DFT-r2SCAN gives Na5PbO5 (C2/m) a partial DOS of Pb 6s states at E$_{F}$ per eV and Pb atom of 0.00, a partial DOS of Pb 6p states at E$_{F}$ per eV and Pb atom of 0.006 and a partial DOS of O 2p states at E$_{F}$ per eV and O atom of 0.56.
DFT-r2SCAN predicts that Ca$_{2}$LaPt$_{9}$ (R$\bar{3}$m, rhombohedral) has a partial DOS of Ca 3d states at E$_{F}$ per eV and Ca atom of 0.14, a partial DOS of La 5d states at E$_{F}$ per eV and La atom of 0.37, a partial DOS of La 4f states at E$_{F}$ per eV and La atom of 0.058 and a partial DOS of Pt 5d states at E$_{F}$ per eV and Pt atom of 0.55.
r²SCAN+rVV10 predicts that La$_{6}$SbSe$_{2}$S$_{3}$ (C2/m, monoclinic) has a partial DOS of La 5d states at E$_{F}$ per eV and La atom of 0.65, a partial DOS of La 4f states at E$_{F}$ per eV and La atom of 0.15, a partial DOS of Sb 5s states at E$_{F}$ per eV and Sb atom of 0.002, a partial DOS of Sb 5p states at E$_{F}$ per eV and Sb atom of 0.14, a partial DOS of Se 4p states at E$_{F}$ per eV and Se atom of 0.058 and a partial DOS of S 3p states at E$_{F}$ per eV and S atom of 0.043.
r²SCAN+rVV10 gives Y$_{10}$Bi$_{3}$Te$_{3}$ (P$\bar{6}$2m, hexagonal) a partial DOS of Y 4d states at E$_{F}$ per eV and Y atom of 0.62, a partial DOS of Bi 6s states at E$_{F}$ per eV and Bi atom of 0.004, a partial DOS of Bi 6p states at E$_{F}$ per eV and Bi atom of 0.071, a partial DOS of Te 5s states at E$_{F}$ per eV and Te atom of 0.005 and a partial DOS of Te 5p states at E$_{F}$ per eV and Te atom of 0.061.
r²SCAN+rVV10 predicts that Ag$_{3}$SbTe$_{4}$ (Pmn2$_{1}$, orthorhombic) has a partial DOS of Ag 4d states at E$_{F}$ per eV and Ag atom of 0.009, a partial DOS of Sb 5s states at E$_{F}$ per eV and Sb atom of 0.023, a partial DOS of Sb 5p states at E$_{F}$ per eV and Sb atom of 0.002, a partial DOS of Te 5s states at E$_{F}$ per eV and Te atom of 0.001 and a partial DOS of Te 5p states at E$_{F}$ per eV and Te atom of 0.042.
DFT-r2SCAN gives NbMn$_{4}$Ru (F$\bar{4}$3m, cubic) a partial DOS of Nb 4d states at E$_{F}$ per eV and Nb atom of 0.73, a partial DOS of Mn 3d states at E$_{F}$ per eV and Mn atom of 0.92 and a partial DOS of Ru 4d states at E$_{F}$ per eV and Ru atom of 0.80.
r²SCAN+rVV10 gives NaSc3Cl8 (R-3m) a partial DOS of Sc 3d states at E$_{F}$ per eV and Sc atom of 0.88 and a partial DOS of Cl 3p states at E$_{F}$ per eV and Cl atom of 0.032.
DFT-r2SCAN gives Y$_{5}$Tl$_{3}$ (P6$_{3}$/mcm, hexagonal) a partial DOS of Y 4d states at E$_{F}$ per eV and Y atom of 1.14, a partial DOS of Tl 6s states at E$_{F}$ per eV and Tl atom of 0.017 and a partial DOS of Tl 6p states at E$_{F}$ per eV and Tl atom of 0.84.
DFT-r2SCAN predicts that Ta3FeRu4 (Pmmm) has a partial DOS of Ta 5d states at E$_{F}$ per eV and Ta atom of 0.36, a partial DOS of Fe 3d states at E$_{F}$ per eV and Fe atom of 0.67 and a partial DOS of Ru 4d states at E$_{F}$ per eV and Ru atom of 0.39.
DFT-r2SCAN predicts that YbCoGe2 (Cmcm) has a partial DOS of Yb 5d states at E$_{F}$ per eV and Yb atom of 0.43, a partial DOS of Yb 4f states at E$_{F}$ per eV and Yb atom of 1.25, a partial DOS of Co 3d states at E$_{F}$ per eV and Co atom of 1.02, a partial DOS of Ge 4s states at E$_{F}$ per eV and Ge atom of 0.033 and a partial DOS of Ge 4p states at E$_{F}$ per eV and Ge atom of 0.29.
r²SCAN+rVV10 predicts that La$_{4}$IrPS$_{2}$ (P2/m, monoclinic) has a partial DOS of La 5d states at E$_{F}$ per eV and La atom of 1.11, a partial DOS of La 4f states at E$_{F}$ per eV and La atom of 0.097, a partial DOS of Ir 5d states at E$_{F}$ per eV and Ir atom of 0.30, a partial DOS of P 3p states at E$_{F}$ per eV and P atom of 0.11 and a partial DOS of S 3p states at E$_{F}$ per eV and S atom of 0.058.
DFT-r2SCAN predicts that Ag5Au12Al2 (Immm) has a partial DOS of Ag 4d states at E$_{F}$ per eV and Ag atom of 0.048, a partial DOS of Au 5d states at E$_{F}$ per eV and Au atom of 0.078 and a partial DOS of Al 3p states at E$_{F}$ per eV and Al atom of 0.37.
DFT-r2SCAN predicts that La8Mg2Al (C2/m) has a partial DOS of La 5d states at E$_{F}$ per eV and La atom of 1.02, a partial DOS of La 4f states at E$_{F}$ per eV and La atom of 0.11 and a partial DOS of Al 3p states at E$_{F}$ per eV and Al atom of 0.47.
DFT-r2SCAN gives Y$_{3}$Au$_{2}$ (P4/mbm, tetragonal) a partial DOS of Y 4d states at E$_{F}$ per eV and Y atom of 1.61 and a partial DOS of Au 5d states at E$_{F}$ per eV and Au atom of 0.077.
DFT-r2SCAN gives LaMgPt$_{2}$Ge$_{2}$ (P$\bar{3}$m1, trigonal) a partial DOS of La 5d states at E$_{F}$ per eV and La atom of 0.69, a partial DOS of La 4f states at E$_{F}$ per eV and La atom of 0.098, a partial DOS of Pt 5d states at E$_{F}$ per eV and Pt atom of 0.28, a partial DOS of Ge 4s states at E$_{F}$ per eV and Ge atom of 0.029 and a partial DOS of Ge 4p states at E$_{F}$ per eV and Ge atom of 0.52.
r²SCAN+rVV10 gives BiIn$_{2}$CrS$_{6}$ (P2$_{1}$/m, monoclinic) a partial DOS of Bi 6s states at E$_{F}$ per eV and Bi atom of 0.001, a partial DOS of Bi 6p states at E$_{F}$ per eV and Bi atom of 0.004, a partial DOS of In 5s states at E$_{F}$ per eV and In atom of 0.009, a partial DOS of In 5p states at E$_{F}$ per eV and In atom of 0.006, a partial DOS of Cr 3d states at E$_{F}$ per eV and Cr atom of 0.45 and a partial DOS of S 3p states at E$_{F}$ per eV and S atom of 0.062.
DFT-r2SCAN gives SrCa$_{5}$Ag$_{6}$ (P2/m, monoclinic) a partial DOS of Sr 4d states at E$_{F}$ per eV and Sr atom of 1.23, a partial DOS of Ca 3d states at E$_{F}$ per eV and Ca atom of 0.86 and a partial DOS of Ag 4d states at E$_{F}$ per eV and Ag atom of 0.033.
DFT-r2SCAN gives Sc$_{3}$RhAl$_{3}$Ge$_{2}$ (P$\bar{6}$2m, hexagonal) a partial DOS of Sc 3d states at E$_{F}$ per eV and Sc atom of 0.54, a partial DOS of Rh 4d states at E$_{F}$ per eV and Rh atom of 0.26, a partial DOS of Al 3p states at E$_{F}$ per eV and Al atom of 0.15, a partial DOS of Ge 4s states at E$_{F}$ per eV and Ge atom of 0.011 and a partial DOS of Ge 4p states at E$_{F}$ per eV and Ge atom of 0.063.
DFT-r2SCAN predicts that Fe$_{2}$As$_{3}$ (R$\bar{3}$c, rhombohedral) has a partial DOS of Fe 3d states at E$_{F}$ per eV and Fe atom of 0.21, a partial DOS of As 4s states at E$_{F}$ per eV and As atom of 0.007 and a partial DOS of As 4p states at E$_{F}$ per eV and As atom of 0.065.
DFT-r2SCAN predicts that Sc$_{4}$Ir$_{2}$PdZn (R$\bar{3}$m, rhombohedral) has a partial DOS of Sc 3d states at E$_{F}$ per eV and Sc atom of 0.48, a partial DOS of Ir 5d states at E$_{F}$ per eV and Ir atom of 0.40, a partial DOS of Pd 4d states at E$_{F}$ per eV and Pd atom of 0.29 and a partial DOS of Zn 3d states at E$_{F}$ per eV and Zn atom of 0.010.
DFT-r2SCAN predicts that Ta$_{3}$Fe$_{4}$Ga (R$\bar{3}$m, rhombohedral) has a partial DOS of Ta 5d states at E$_{F}$ per eV and Ta atom of 0.39, a partial DOS of Fe 3d states at E$_{F}$ per eV and Fe atom of 0.38, a partial DOS of Ga 4s states at E$_{F}$ per eV and Ga atom of 0.009 and a partial DOS of Ga 4p states at E$_{F}$ per eV and Ga atom of 0.18.
r²SCAN+rVV10 predicts that MnTi5S10 (P-3m1) has a partial DOS of Mn 3d states at E$_{F}$ per eV and Mn atom of 0.28, a partial DOS of Ti 3d states at E$_{F}$ per eV and Ti atom of 0.54 and a partial DOS of S 3p states at E$_{F}$ per eV and S atom of 0.044.
r²SCAN+rVV10 predicts that La$_{5}$Zr$_{2}$S$_{12}$ (C2/m, monoclinic) has a partial DOS of La 5d states at E$_{F}$ per eV and La atom of 0.10, a partial DOS of La 4f states at E$_{F}$ per eV and La atom of 0.081, a partial DOS of Zr 4d states at E$_{F}$ per eV and Zr atom of 0.064 and a partial DOS of S 3p states at E$_{F}$ per eV and S atom of 0.94.
DFT-r2SCAN predicts that Y2AgGa3 (P3m1) has a partial DOS of Y 4d states at E$_{F}$ per eV and Y atom of 0.36, a partial DOS of Ag 4d states at E$_{F}$ per eV and Ag atom of 0.039, a partial DOS of Ga 4s states at E$_{F}$ per eV and Ga atom of 0.015 and a partial DOS of Ga 4p states at E$_{F}$ per eV and Ga atom of 0.12.
DFT-r2SCAN predicts that NdAg2In (Fm-3m) has a partial DOS of Nd 5d states at E$_{F}$ per eV and Nd atom of 0.68, a partial DOS of Ag 4d states at E$_{F}$ per eV and Ag atom of 0.042, a partial DOS of In 5s states at E$_{F}$ per eV and In atom of 0.015 and a partial DOS of In 5p states at E$_{F}$ per eV and In atom of 0.38.
DFT-r2SCAN predicts that Y$_{4}$Ni$_{2}$Ag$_{5}$ (P2/m, monoclinic) has a partial DOS of Y 4d states at E$_{F}$ per eV and Y atom of 1.07, a partial DOS of Ni 3d states at E$_{F}$ per eV and Ni atom of 0.37 and a partial DOS of Ag 4d states at E$_{F}$ per eV and Ag atom of 0.047.
DFT-r2SCAN gives FePd2Se2 (Ibam) a partial DOS of Fe 3d states at E$_{F}$ per eV and Fe atom of 0.55, a partial DOS of Pd 4d states at E$_{F}$ per eV and Pd atom of 0.43 and a partial DOS of Se 4p states at E$_{F}$ per eV and Se atom of 0.40.
DFT-r2SCAN gives La$_{3}$Pt$_{4}$In$_{7}$ (C2/m, monoclinic) a partial DOS of La 5d states at E$_{F}$ per eV and La atom of 0.69, a partial DOS of La 4f states at E$_{F}$ per eV and La atom of 0.090, a partial DOS of Pt 5d states at E$_{F}$ per eV and Pt atom of 0.20, a partial DOS of In 5s states at E$_{F}$ per eV and In atom of 0.055 and a partial DOS of In 5p states at E$_{F}$ per eV and In atom of 0.39.
DFT-r2SCAN predicts that TiMoZn$_{2}$ (P4/mmm, tetragonal) has a partial DOS of Ti 3d states at E$_{F}$ per eV and Ti atom of 0.92, a partial DOS of Mo 4d states at E$_{F}$ per eV and Mo atom of 0.65 and a partial DOS of Zn 3d states at E$_{F}$ per eV and Zn atom of 0.013.
DFT-r2SCAN predicts that Cu$_{2}$SnS$_{3}$ (Fdd2, orthorhombic) has a partial DOS of Cu 3d states at E$_{F}$ per eV and Cu atom of 0.012, a partial DOS of Sn 5s states at E$_{F}$ per eV and Sn atom of 0.001, a partial DOS of Sn 5p states at E$_{F}$ per eV and Sn atom of 0.001 and a partial DOS of S 3p states at E$_{F}$ per eV and S atom of 0.008.
DFT-r2SCAN predicts that Ca$_{2}$Al$_{3}$Si$_{4}$ (Cmc2$_{1}$, orthorhombic) has a partial DOS of Ca 3d states at E$_{F}$ per eV and Ca atom of 0.24, a partial DOS of Al 3p states at E$_{F}$ per eV and Al atom of 0.26 and a partial DOS of Si 3p states at E$_{F}$ per eV and Si atom of 0.23.
DFT-r2SCAN gives Y2Zn3 (Immm) a partial DOS of Y 4d states at E$_{F}$ per eV and Y atom of 1.38 and a partial DOS of Zn 3d states at E$_{F}$ per eV and Zn atom of 0.013.